Calculated properties

According to rev-vdW-DF2, a vacancy of S beside a vacancy of S in free-standing monolayer PdS2 (pentagonal) has a most stable charge with Fermi level in mid gap of 0.00 e.
At the ωB97X-D3(BJ) level, gaseous AsH2(vinyl)⁺ (doublet, cation of: vinylarsine) shows a zero-point energy of 1.587 eV, a lowest harmonic wavenumber of 225 cm-1 and a highest harmonic wavenumber of 3262 cm-1.